DFT results

Within HSE06 hybrid DFT, Mo1 Rh5 (space group #65) is found to have a density of electronic states g(E) within roughly 0.2 eV on either side of the Fermi level of 0.497 states/eV per atom. Within BEEF-vdW, Ir3Co4 (space group Immm) (at 6 GPa) is found to have a net spin moment of 0.71 μ_B/atom. K2CuAgHf2O6 (space group Amm2) was studied in r2SCAN meta-GGA, where its median energy of optical excitations equals 7.673 eV. Al1 Nb1 Ta1 (space group #194) was studied in mBEEF, where its computed E_gap equals 0.00 eV. Fe2 O9 Ru1 Sr3 (space group #164) (-1% biaxial strain in the (11-20) plane) was studied in HSE06 hybrid DFT, where its largest on-site spin moment equals 3.939 Bohr magnetons. Within GGA-PBEsol, Au3 Mn2 (space group #139) is found to have a K0 of 146 GPa. Al2 As2 In3 N3 (space group #8) was studied in r2SCAN meta-GGA, where its density of electronic states g(E) within roughly 0.2 eV on either side of the Fermi level equals 0.052 states/eV per atom. Ir1 Mn5 (space group #65) was studied in r2SCAN meta-GGA, where its density of electronic states g(E) within roughly 0.4 eV on either side of the Fermi level equals 0.642 states/eV per atom, its arithmetic mean of the Voigt and Reuss shear moduli equals 71.45 GPa, its E_Hill equals 174.9 GPa, its largest on-site spin moment equals 3.857 Bohr magnetons, its Poisson's ratio from the Hill-averaged bulk and shear moduli equals 0.224 and its longitudinal acoustic velocity (polycrystalline average) equals 4.692 km s⁻¹. Within rev-vdW-DF2, H1 Hg1 O1 (space group #12) is found to have a K0 of 28 GPa. Within GGA-PBEsol, Rb4ZrTiAs4 (space group I222) is found to have an aggregate shear-wave velocity VS of 1.443 km s⁻¹ and a Debye temperature from elastic constants of 148.1 K. Within PBEsol+D3(BJ), lithium aluminum selenide (LiAlSe2) (space group #160) is found to have a directional harmonic mean hole mass ⟨1/mh*⟩⁻¹ of 0.617 m_e. Within r2SCAN meta-GGA, Cd5 S5 Se1 Sn1 (space group #8) is found to have a ⟨d⟩ from the Sn site to its 4 NNs of 2.778 angstrom.